DFT results

DFT (PBEsol) predicts that CaSiO₃ in R3̄c, no. 167 has a Hill-averaged shear modulus G_H of 35.03 GPa, an E_VRH of 91.24 GPa, an elastic stiffness coefficient c11 of 168.8 GPa, an elastic stiffness coefficient c12 of 65.80 GPa and an elastic stiffness coefficient c13 of 47.28 GPa.